{"formula": "HfB2", "sg": "P6/mmm", "case": "under an applied pressure of 16 GPa", "xc": "DFT-r2SCAN", "N(E) within ~0.2 eV of EF [states/eV per atom]": 0.084}
{"formula": "delta2-MoN", "case": "+1.5% [11-20] uniaxial strain", "xc": "DFT-PBEsol", "N(E) within ~0.2 eV of EF [states/eV per atom]": 0.466, "average band velocity magnitude at EF [10⁵ m/s]": 6.908, "elastic strain energy [meV/atom]": 3.125, "uniaxial stress (+ tensile, − compressive) [GPa]": 7.257}
{"formula": "MgVO3", "sg": "Pm-3m", "xc": "DFT-PBEsol", "N(E) within ~0.2 eV of EF [states/eV per atom]": 0.305}
{"formula": "dhcp Co", "sg": "P63/mmc", "xc": "DFT-PBE", "N(E) within ~0.2 eV of EF [states/eV per atom]": 0.893, "average band velocity magnitude at EF [10⁵ m/s]": 3.319, "near-EF spin polarization [%]": -65.74, "largest on-site spin moment [μB]": 1.666, "expt.": "Co (phase not stated): ordered moment 1.71 μB (for Co, net of 3d and 4s parts, neutron diffraction)"}
{"formula": "Ru3Pt", "sg": "Pm-3m", "xc": "LDA (VWN)", "N(E) within ~0.2 eV of EF [states/eV per atom]": 0.998, "average band velocity magnitude at EF [10⁵ m/s]": 5.907}
{"formula": "TaNb4C5", "sg": "P-6m2", "xc": "DFT-r2SCAN", "N(E) within ~0.2 eV of EF [states/eV per atom]": 0.780}
{"formula": "HfZrNbN3", "sg": "I4mm", "xc": "DFT-r2SCAN", "N(E) within ~0.2 eV of EF [states/eV per atom]": 0.335}
{"formula": "InMnO3", "sg": "P6_3/mmc", "case": "treated as non-magnetic", "xc": "DFT-r2SCAN", "N(E) within ~0.2 eV of EF [states/eV per atom]": 0.628}
{"formula": "Sc2Ni2N3I3", "sg": "P-6m2", "xc": "DFT-PBE", "N(E) within ~0.2 eV of EF [states/eV per atom]": 0.309, "near-EF spin polarization [%]": 24.25, "largest on-site spin moment [μB]": 0.856}
{"formula": "PtNi3Si4", "sg": "Pm", "xc": "SCAN", "N(E) within ~0.2 eV of EF [states/eV per atom]": 0.270}
{"formula": "HgSiN2", "sg": "P3m1", "xc": "DFT-PBE", "remark": "doubtful", "N(E) within ~0.2 eV of EF [states/eV per atom]": 0.088}
{"formula": "PdCoNi6", "sg": "R-3m", "case": "under an applied pressure of 20 GPa", "xc": "DFT-PBEsol", "N(E) within ~0.2 eV of EF [states/eV per atom]": 1.474, "near-EF spin polarization [%]": -55.20, "largest on-site spin moment [μB]": 1.805}
{"formula": "rutile MoO2", "xc": "DFT-PBE", "N(E) within ~0.2 eV of EF [states/eV per atom]": 0.290, "near-EF spin polarization [%]": 62.75, "largest on-site spin moment [μB]": 1.699}
{"formula": "layered LiNiO2", "sg": "R-3m", "case": "+1.5% biaxial strain in the (0001) plane, other dimensions held", "xc": "DFT-PBE", "remark": "doubtful: the average over energy may be far from the value at the Fermi level itself, and can even change the other way", "N(E) within ~0.2 eV of EF [states/eV per atom]": 0.604}
{"formula": "rock-salt ScN", "sg": "Fm-3m", "case": "(001) biaxial strain, ε = -3%", "xc": "DFT-PBE", "N(E) within ~0.2 eV of EF [states/eV per atom]": 0.026, "elastic strain energy [meV/atom]": 33.15, "average of the two in-plane principal stresses (tension taken as positive) [GPa]": -16.20}
{"formula": "1T-VS2", "case": "same cell size and shape as CrS2", "xc": "DFT-PBE", "remark": "doubtful", "N(E) within ~0.2 eV of EF [states/eV per atom]": 0.439, "near-EF spin polarization [%]": 79.34}
{"formula": "KYIn2Sb2", "sg": "Pmm2", "case": "under an applied pressure of 3 GPa", "xc": "DFT-r2SCAN", "remark": "doubtful", "N(E) within ~0.2 eV of EF [states/eV per atom]": 0.221}
{"formula": "Ti2WGe6", "sg": "C222", "case": "+3% biaxial strain in the (001) plane", "xc": "DFT (LDA)", "N(E) within ~0.2 eV of EF [states/eV per atom]": 0.337}
{"formula": "CuFeP", "sg": "P-62m", "case": "under an applied pressure of 2 GPa", "xc": "DFT-PBE", "N(E) within ~0.2 eV of EF [states/eV per atom]": 0.513, "near-EF spin polarization [%]": 8.85, "largest on-site spin moment [μB]": 1.894}
{"formula": "Sr2TiNbO6", "sg": "P4/mmm", "xc": "DFT-PBEsol", "N(E) within ~0.2 eV of EF [states/eV per atom]": 0.202}
{"formula": "Fe2Ni3", "sg": "I4/mmm", "xc": "DFT-PBE", "N(E) within ~0.2 eV of EF [states/eV per atom]": 1.010, "near-EF spin polarization [%]": -69.53, "largest on-site spin moment [μB]": 2.820}
{"formula": "ScBN2", "sg": "P-6m2", "xc": "rev-vdW-DF2", "N(E) within ~0.2 eV of EF [states/eV per atom]": 0.511, "average band velocity magnitude at EF [10⁵ m/s]": 1.734}
{"formula": "TiMoSeS", "sg": "P3m1", "case": "-0.75% [11-20] uniaxial strain", "xc": "DFT-PBEsol", "N(E) within ~0.2 eV of EF [states/eV per atom]": 0.689, "average band velocity magnitude at EF [10⁵ m/s]": 3.812, "elastic strain energy [meV/atom]": 0.524, "uniaxial stress (+ tensile, − compressive) [GPa]": -1.373}
{"formula": "delafossite PtCoO2", "case": "(0001) biaxial strain, ε = -2.25%", "xc": "DFT-PBE", "remark": "doubtful", "N(E) within ~0.2 eV of EF [states/eV per atom]": 0.229, "elastic strain energy [meV/atom]": 15.09}